Computed values

optB86b-vdW on r2SCAN geometries predicts that dissolved Au in Zr (zirconium) (P6_3/mmc) (remark: the same calculation in r2SCAN missed its lab check on differences between solutes) has an equilibrium activation energy of diffusion by vacancies, from its most stable site of 2.93 eV.